Simulation summary

Calculations on a polar o-phase (Pca21) HfO₂ (011) film with 8 layers of metal ions and vacuum on both sides (polar axis along c, under +3% biaxial strain, 1 OH⁻ adsorbed on the positive surface and 1 H⁺ on the negative surface per 39 Å² cell) with HSE06 on r²SCAN+rVV10 geometries (remark: not checked against measurements; sensitive to the arrangement of H; the k-mesh can miss a band edge) yield an ionisation energy (polarization's positive face) of 7.76 eV, an ionisation energy (polarization's negative face) of 5.76 eV, an electron affinity (polarization's positive face) of 3.31 eV, an electron affinity (polarization's negative face) of 1.32 eV and a theoretical band gap (counting any surface states) of 4.44 eV.

With r²SCAN+rVV10, we obtain for a polar o-phase (Pca21) ZrO₂ (100) film with 4 layers of metal ions and vacuum on both sides (polar direction c, at the film's own equilibrium in-plane lattice, areas of the bulk-truncated cell, no surface passivation) (remark: the same calculation in HSE06 missed its lab check; the k-mesh can miss a band edge) an ionisation energy (from the bulk band edge, face with the higher vacuum level) of 8.27 eV and an ionisation energy (from the bulk band edge, face with the lower vacuum level) of 7.89 eV.